With r2SCAN+rVV10, we obtain for a surface Hf atom (bonded to 6 O and H; 1.6 Å below the adsorbate-free surface's top heavy atom; one of 2 alike) beside intact adsorbed SiH4 on monoclinic HfO$_2$($\bar{1}$11) hydroxylated to 2.3 bridged and 2.3 terminal OH groups/nm² (areal coverage of 0.76 per square nanometer) a shortest Hf-O bond distance of 2.00 Å, a longest Hf–O bond of 2.30 Å and a Hf–H bond length of 2.05 Å.

Calculations on the surface reaction CH$_3$C(O)$_2$CHC(CH$_3$)O_ads → CH$_3$C(CH)O_ads + CH$_3$C(O)O_ads over Ir(111) with r2SCAN+rVV10//rev-vdW-DF2 (remark: the same calculation in rev-vdW-DF2 missed its lab check) yield an activation energy from the adsorbed reactant of 0.17 eV.

With r2SCAN+rVV10, we obtain for strontium- and zirconium-codoped wurtzite GaN, with 4.17% and 4.17% of cation sites occupied, respectively (zero stress, one Ga$_{44}$Sr$_2$Zr$_2$N$_{48}$ special quasirandom structure (SQS)) a volume/cation of 23.55 Å^3, a c/a axial ratio of 1.616 and a mean u parameter of 0.3787.

With LAK on r2SCAN geometries, we obtain for an O atom (bonded to 1 In, 1 Ga and 2 Zn; 2.85 Å from the defect) at interstitial H (charge +1; as a hydroxyl; nearest metals Zn at 2.3 Å, Ga at 2.4 Å, Ga at 2.7 Å, Zn at 2.8 Å and Zn at 3.2 Å) in amorphous In-Ga-Zn-O (In:Ga:Zn = 1:1:4) (remark: such values missed their lab check; a learned potential made the glass; includes a lasting rearrangement of the glass) a ¹⁷O QCC (C_Q) of -2.10 MHz.